Cs4HfZrIBr11 (space group Cm) | PBE (remark: doubtful) | electron effective mass: 1.75 mₑ
ordered In0.25Al0.75As (space group Cc) | PBEsol (remark: doubtful) | electron effective mass: 0.08 mₑ
PbI2 (space group Cmce), sheet, 1L nanosheet | LDA | electron effective mass: 0.26 mₑ
CsRbPt3S4 (space group Fmm2) | RPBE (remark: doubtful: it relaxed to a cell whose proportions differ from the given one's by over 8%) | electron effective mass: 1.18 mₑ
Cd6SeSTe4 (space group Cm) | LDA | electron effective mass: 0.05 mₑ
Hf2SnS6 (space group C2/m), sheet, N = 2 layers | PBE+D3(BJ) | electron effective mass: 0.45 mₑ
In3P2As (space group I-4m2) | LAK | electron effective mass: 0.07 mₑ
TiSnSi8C10 (space group Pm) | LDA | electron effective mass: 0.45 mₑ
Al4GeO8 (space group C2/m) | r2SCAN | electron effective mass: 0.43 mₑ
3R-MoS2 (space group R3m) | r2SCAN+rVV10 | electron effective mass: 0.60 mₑ [observed: MoS2 (P63/mmc): electron mass = 0.85 m_e (approximate, electron-doped surface layer, density of order 1e13 cm-2, ARPES)]
In3GaTe2SeS (space group Cm) | r2SCAN+D4 | electron effective mass: 0.13 mₑ
BaPbHfSnO6 (space group I-4) | optB86b-vdW | electron effective mass: 0.42 mₑ
ScInAl2O6 (space group R3) | PBE | electron effective mass: 0.41 mₑ
PbSe (space group Cmcm), sheet, N = 2 layers | optB88-vdW (remark: doubtful: the k-points may have missed a band edge, or a crossing of bands) | electron effective mass: 0.16 mₑ
Sn2Si2SSe7 (space group P1) | r2SCAN | electron effective mass: 0.86 mₑ
CaMgRh4O8 (space group F-43m) | PBEsol | electron effective mass: 0.82 mₑ
Zn3CdO4 (space group P-43m) | vdW-DF | electron effective mass: 0.11 mₑ
Sn2SSe (space group P21/m), sheet, 2 layers | LDA | electron effective mass: 0.16 mₑ
InGa2Al2As5 (space group Cm) | PBE | electron effective mass: 0.04 mₑ
SnSSe (space group P2/m), sheet, N = 3 layers | PBE+D3(BJ) | electron effective mass: 0.37 mₑ
KMg2Zn2AsO3 (space group Amm2) | WC | electron effective mass: 0.08 mₑ
W2SSe3 (space group Pmc21), sheet, 2 layers | optB88-vdW | electron effective mass: 0.41 mₑ
Al4In2P2As3Sb (space group Cm) | r2SCAN | electron effective mass: 0.14 mₑ
Y3LuAl2O9 (space group P31m) | PBEsol | electron effective mass: 0.41 mₑ
Hf2ZrS4TeSe (space group Cm) | vdW-DF-C09 (remark: doubtful) | electron effective mass: 0.51 mₑ
AlPO4 (space group I-4) | PBEsol | electron effective mass: 0.56 mₑ
InOBr (space group Pmmn), sheet, N = 2 layers | rev-vdW-DF2 | electron effective mass: 0.28 mₑ
In3Al2GaP2As4 (space group C2) | r2SCAN | electron effective mass: 0.08 mₑ
Al6P2Sb3As (space group Cm) | r2SCAN | electron effective mass: 0.34 mₑ
Zn2SnSiN4 (space group Pc) | WC | electron effective mass: 0.18 mₑ
HfGeSi4N8 (space group I-4) | PBEsol | electron effective mass: 0.52 mₑ
Sc2AlN3 (space group Cmcm) | PBEsol (remark: doubtful: the gap is so narrow that the bands may be inverted) | electron effective mass: 0.23 mₑ